formula	symmetry	method	result	measured
monoclinic Rb6Cu2F9	#8	PBE	mass per unit volume 3.59 g/cm^3; signed distance to the hull of all other phases (positive above) 60 meV/atom; E_coh 3.58 eV/atom	-
cubic IrBe5	#216	r²SCAN	mass per unit volume 7.55 g/cm^3; signed distance to the hull of all other phases (positive above) -84 meV/atom; E_coh 4.79 eV/atom; electronic DOS g(EF) 0.30 per eV per atom	-
orthorhombic Ba3FeO5	#72	r2SCAN+U	maximum atomic magnetic moment μ_max 3.04 μB; net magnetization 0.00 T; ferromagnetic stabilization energy relative to the lowest competing magnetic order -1 meV per magnetic atom	-
orthorhombic Ta5B4C2	#71	PBE	mass per unit volume 13.60 g/cm^3; signed distance to the hull of all other phases (positive above) 7 meV/atom; E_coh 8.10 eV/atom; electronic DOS g(EF) 0.33 per eV per atom	-
Li2MnCrO4	C2/c	a study of an altermagnet's splitting in HSE06 (with PBE+U's k-mesh correction)	average altermagnetic spin splitting (HSE06) 0.079 eV	-
tetragonal CrMnAs	#129	r²SCAN	mass per unit volume 6.45 g/cm^3; E_coh 3.50 eV/atom; electronic DOS g(EF) 0.656 per eV per atom	-
monoclinic mercury tungstate	#15	r2SCAN+rVV10	mass per unit volume 9.31 g/cm^3; signed distance to the hull of all other phases (positive above) -35 meV/atom; E_coh 5.16 eV/atom	density 9.212 g/cm³ (monoclinic)
cubic LiIrPbH6	#216	r²SCAN	V/N 11 Å^3/atom	-
orthorhombic PrInN2	#33	PBEsol	V/N 18 Å^3/atom	-
monoclinic TaNi3	-	r²SCAN	ΔEf -0.3 eV/atom	-
tetragonal Mn2NbSn	#131	r²SCAN	ΔEf 0.0 eV/atom	-
orthorhombic P2S6Br2	#41	r2SCAN+D4	total magnetic moment per atom 0.0 Bohr magnetons per atom	-
Li2NiMn3O8	R-3m	PBEsol+DMFT at 600 K, paramagnetic	largest single-axis instantaneous local moment from dynamical mean-field theory 3.15 μB; largest PM-state long-lived site magnetic moment along one axis calculated with DMFT 3.0 μB; DMFT band gap in the paramagnetic phase 2.1 eV	-
tetragonal Ti4MnGa3	#140	r²SCAN	total magnetic moment per atom 0.0 Bohr magnetons per atom	-
monoclinic AlMoSCl4	#15	r2SCAN+U+rVV10	V/N 22 Å^3/atom	-
cubic YAlF6	#225	G0W0 with the Bethe-Salpeter equation (from r2SCAN)	theoretical optical bandgap at the G0W0/BSE level 10.49 eV; G0W0-BSE energy of the first direct exciton 10.49 eV; theoretical excitonic binding energy entering the optical bandgap 1.68 eV	-